Calculated properties

MACE-MPA-0 (machine-learned potential) gives SrAg₄PbO₄ [C2, monoclinic] (-1.5% biaxial strain in the (010) plane) an energy relative to the unstrained structure of 1.983 meV/atom and a mean biaxial stress (tension positive) of -1.103 GPa. DFT-PBEsol gives PbZrO₃ [Amm2, orthorhombic] (+0.5% biaxial strain in the (010) plane) an energy relative to the unstrained structure of 0.364 meV/atom and a mean biaxial stress (tension positive) of 1.069 GPa. DFT-PBEsol gives CdZnSe2 [P3m1] (+1% biaxial strain in the (0001) plane, other dimensions held) an energy relative to the unstrained structure of 1.564 meV/atom and a mean biaxial stress (tension positive) of 1.199 GPa. Stillinger-Weber (force field) predicts that Cd3ZnSe2Te2 [P3m1] (-3% uniaxial strain along [0001]) has an energy relative to the unstrained structure of 5.040 meV/atom and a σ (uniaxial, tension positive) of -1.835 GPa. DFT-PBEsol gives tetragonal perovskite SrRuO₃ [I4/mcm, tetragonal] (-3% biaxial strain in the (001) plane) (remark: doubtful) an energy relative to the unstrained structure of 21.24 meV/atom and a mean biaxial stress (tension positive) of -8.518 GPa. GFN1-xTB (tight binding) predicts that SnGe₃ [P-4m2, tetragonal] (+1% biaxial strain in the (110) plane) has an energy relative to the unstrained structure of 1.504 meV/atom and a mean biaxial stress (tension positive) of 0.903 GPa. PBE+D3(BJ) gives ZrPtS₄ [P2/m, monoclinic] (-2% uniaxial strain along [010]) an energy relative to the unstrained structure of 3.821 meV/atom and a σ (uniaxial, tension positive) of -3.066 GPa. DFT-PBEsol gives Cs4LiAgV2O8 [Cm] (+3% uniaxial strain along [100]) an energy relative to the unstrained structure of 1.213 meV/atom and a σ (uniaxial, tension positive) of 0.741 GPa. SevenNet-0 (machine-learned potential) gives lonsdaleite (C) (-0.8% biaxial strain in the (0001) plane) an energy relative to the unstrained structure of 2.380 meV/atom and a mean biaxial stress (tension positive) of -8.583 GPa. DFT-PBEsol predicts that Ga₃AlN₄ [Pm, monoclinic] (-2% biaxial strain in the (001) plane) has an energy relative to the unstrained structure of 11.32 meV/atom and a mean biaxial stress (tension positive) of -8.186 GPa. PET-OMat-S (machine-learned potential) predicts that TiTaGeSi₃ [C222, orthorhombic] (-4.5% biaxial strain in the (010) plane) has an energy relative to the unstrained structure of 84.91 meV/atom and a mean biaxial stress (tension positive) of -21.89 GPa. PET-MAD-S 1.6 (machine-learned potential) gives AgAu3Cu2Sn2 [Pm] (-1.5% biaxial strain in the (001) plane) an energy relative to the unstrained structure of 2.505 meV/atom and a mean biaxial stress (tension positive) of -1.508 GPa. PET-OMAD-S (machine-learned potential) predicts that Al₃PAsSb [P3m1, trigonal] (+0.75% shear strain between [0001] and [11-20]) has an energy relative to the unstrained structure of 0.127 meV/atom and a shearing stress (τ) of 0.227 GPa. PET-MAD-S 1.6 (machine-learned potential) gives LaScS₃ [Pnma, orthorhombic] (-2.25% biaxial strain in the (010) plane) an energy relative to the unstrained structure of 10.30 meV/atom and a mean biaxial stress (tension positive) of -3.258 GPa. CHGNet 0.3.0 (machine-learned potential) predicts that β-Sn3N4 [P63/m] (-2% uniaxial strain along [0001]) has an energy relative to the unstrained structure of 1.997 meV/atom and a σ (uniaxial, tension positive) of -1.731 GPa. DFT-PBEsol gives Zn₂SeS [P-4m2, tetragonal] (+2% biaxial strain in the (001) plane, other dimensions held) an energy relative to the unstrained structure of 6.971 meV/atom and a mean biaxial stress (tension positive) of 2.840 GPa.